Computed values

Compound; Space group; System; Functional; Ionization energy [eV]
GaInAs2; P3m1, #156; (11-20) slab, t_film = 10.3 Å; BLYP; 4.68
GeO2; -; (101) film, about 7 Å thick, with S for the outermost O; DFT (PBEsol); 6.25
AlGa4P5; -; film, in (100) orientation,, thickness ≈ 9 Å, indexed as {310} in the underlying cubic cell; PBE0@PBE; 5.35
HgCd2Be2Te5; R3m, #160; (11-20) slab, t_film = 4.3 Å; DFT-LDA; 5.60